Crystal	Symmetry	Theory	Result
LiAg₂AsSe₄	#82	r²SCAN+SOC	valence split off energy 0.22 eV; valence spin splitting 18 meV; valence spin splitting coefficient α 0.31 eV Å; conduction spin splitting 0.00 meV
Ba₂SrS₃	#164	r²SCAN+SOC	valence split off energy 0.12 eV; valence spin splitting 0.00 meV; valence spin splitting coefficient α 0.00 eV Å; conduction spin splitting 0.00 meV; conduction spin splitting coefficient α 0.00 eV Å
Mg₂Sn₂As₃P	#5	r²SCAN+SOC	valence split off energy 0.25 eV; valence spin splitting 1 meV; valence spin splitting coefficient α 0.16 eV Å; conduction spin splitting 1 meV; conduction spin splitting coefficient α 0.16 eV Å
K2LiIrF6	Fm-3m	r²SCAN+SOC	valence split off energy 0.74 eV; valence spin splitting 0.00 meV; valence spin splitting coefficient α 0.00 eV Å; conduction spin splitting 0.00 meV; conduction spin splitting coefficient α 0.00 eV Å
Cd₂SeS	#115	r²SCAN+SOC	valence split off energy 0.21 eV; valence spin splitting 0.00 meV; conduction spin splitting 0.00 meV
SrMg₂As₂	#164	r²SCAN+SOC	valence split off energy 0.28 eV; valence spin splitting 0.00 meV; valence spin splitting coefficient α 0.00 eV Å; conduction spin splitting 0.00 meV; conduction spin splitting coefficient α 0.00 eV Å
NaLiIn₂Te₄	#82	r²SCAN+SOC	valence split off energy 0.79 eV; valence spin splitting 5 meV; valence spin splitting coefficient α 0.17 eV Å; conduction spin splitting 0.00 meV
Ag7PSe6	P213	r²SCAN+SOC	valence split off energy 0.12 eV; valence spin splitting 6 meV; conduction spin splitting 0.00 meV
Ba₃Pd₂ThO₉	#164	r²SCAN+SOC	valence split off energy 0.11 eV; valence spin splitting 0.00 meV; valence spin splitting coefficient α 0.00 eV Å; conduction spin splitting 0.00 meV; conduction spin splitting coefficient α 0.00 eV Å
CuInGeSe₄	#82	r²SCAN+SOC	valence split off energy 0.18 eV; valence spin splitting 0.00 meV; valence spin splitting coefficient α 0.07 eV Å; conduction spin splitting 0.00 meV
Ca₅MgS₆	#12	r²SCAN+SOC	valence split off energy 0.090 eV; valence spin splitting 0.00 meV; valence spin splitting coefficient α 0.00 eV Å; conduction spin splitting 0.00 meV; conduction spin splitting coefficient α 0.00 eV Å
CuInTeS	#24	r²SCAN+SOC	valence split off energy 0.25 eV; valence spin splitting 0.00 meV; valence spin splitting coefficient α 0.28 eV Å; conduction spin splitting 0.00 meV; conduction spin splitting coefficient α 0.36 eV Å
Ca₃SeS₂	#164	r²SCAN+SOC	valence split off energy 0.25 eV; valence spin splitting 0.00 meV; valence spin splitting coefficient α 0.00 eV Å; conduction spin splitting 0.00 meV; conduction spin splitting coefficient α 0.00 eV Å
Na₄BaHg₃F₁₂	#204	r²SCAN+SOC	valence split off energy 0.031 eV; valence spin splitting 0.00 meV; valence spin splitting coefficient α 0.00 eV Å; conduction spin splitting 0.00 meV; conduction spin splitting coefficient α 0.00 eV Å
BaLaCuSe₃	#63	r²SCAN+SOC	valence split off energy 0.16 eV; valence spin splitting 0.00 meV; valence spin splitting coefficient α 0.00 eV Å; conduction spin splitting 0.00 meV; conduction spin splitting coefficient α 0.00 eV Å
antiperovskite Sr3SbN	Pm-3m	r²SCAN+SOC	valence split off energy 0.10 eV; valence spin splitting 0.00 meV; valence spin splitting coefficient α 0.00 eV Å; conduction spin splitting 0.00 meV; conduction spin splitting coefficient α 0.00 eV Å
La₃YZr₄O₁₄	#166	r²SCAN+SOC	valence split off energy 0.078 eV; valence spin splitting 0.00 meV; valence spin splitting coefficient α 0.00 eV Å; conduction spin splitting 0.00 meV; conduction spin splitting coefficient α 0.00 eV Å
Cs₃LaY₂Se₆	#12	r²SCAN+SOC	valence split off energy 0.40 eV; valence spin splitting 0.00 meV; valence spin splitting coefficient α 0.00 eV Å; conduction spin splitting 0.00 meV; conduction spin splitting coefficient α 0.00 eV Å
Hg₃BeSe₄	#121	r²SCAN+SOC	valence split off energy 0.29 eV; valence spin splitting 0.00 meV; valence spin splitting coefficient α 0.11 eV Å; conduction spin splitting 1 meV; conduction spin splitting coefficient α 0.22 eV Å
TlAg3HfTe4	P-43m	r²SCAN+SOC	valence split off energy 0.26 eV; valence spin splitting 4 meV; conduction spin splitting 110 meV; conduction spin splitting coefficient α 0.72 eV Å
BaSrTe₂	#166	r²SCAN+SOC	valence split off energy 0.84 eV; valence spin splitting 0.00 meV; valence spin splitting coefficient α 0.00 eV Å; conduction spin splitting 0.00 meV; conduction spin splitting coefficient α 0.00 eV Å
CuMgInTe₃	#8	r²SCAN+SOC	valence split off energy 0.45 eV; valence spin splitting 2 meV; valence spin splitting coefficient α 0.29 eV Å; conduction spin splitting 3 meV; conduction spin splitting coefficient α 0.37 eV Å
Mg₈Sn₃Ge	#221	r²SCAN+SOC	valence split off energy 0.42 eV; valence spin splitting 0.00 meV; valence spin splitting coefficient α 0.00 eV Å; conduction spin splitting 0.00 meV; conduction spin splitting coefficient α 0.00 eV Å
CaMg2Se3	Immm	r²SCAN+SOC	valence split off energy 0.39 eV; valence spin splitting 0.00 meV; valence spin splitting coefficient α 0.00 eV Å; conduction spin splitting 0.00 meV; conduction spin splitting coefficient α 0.00 eV Å
RbK₂CoH₆	#225	r²SCAN+SOC	valence split off energy 0.10 eV; valence spin splitting 0.00 meV; valence spin splitting coefficient α 0.00 eV Å; conduction spin splitting 0.00 meV; conduction spin splitting coefficient α 0.00 eV Å
SrCaZnSbAs	#36	r²SCAN+SOC	valence split off energy 0.38 eV; valence spin splitting 9 meV; valence spin splitting coefficient α 0.28 eV Å; conduction spin splitting 0.00 meV; conduction spin splitting coefficient α 0.18 eV Å
ZnIn₂Se₄	#111	r²SCAN+SOC	valence split off energy 0.37 eV; valence spin splitting 0.00 meV; valence spin splitting coefficient α 0.05 eV Å; conduction spin splitting 0.00 meV; conduction spin splitting coefficient α 0.05 eV Å
Ca₄P₂Te	#122	r²SCAN+SOC	valence split off energy 0.19 eV; valence spin splitting 0.00 meV; valence spin splitting coefficient α 0.07 eV Å; conduction spin splitting 1 meV
Ca₃Te₂Se	#71	r²SCAN+SOC	valence split off energy 0.75 eV; valence spin splitting 0.00 meV; valence spin splitting coefficient α 0.00 eV Å; conduction spin splitting 0.00 meV; conduction spin splitting coefficient α 0.00 eV Å
TiRuIrAl	F-43m	r²SCAN+SOC	valence split off energy 0.19 eV; valence spin splitting 27 meV; conduction spin splitting 0.00 meV
BaSnF₆	#225	r²SCAN+SOC	valence split off energy 0.032 eV; valence spin splitting 0.00 meV; valence spin splitting coefficient α 0.00 eV Å; conduction spin splitting 0.00 meV; conduction spin splitting coefficient α 0.00 eV Å
CaAl2Si2-type BaMg₂As₂	-	r²SCAN+SOC	valence split off energy 0.29 eV; valence spin splitting 0.00 meV; valence spin splitting coefficient α 0.00 eV Å; conduction spin splitting 0.00 meV; conduction spin splitting coefficient α 0.00 eV Å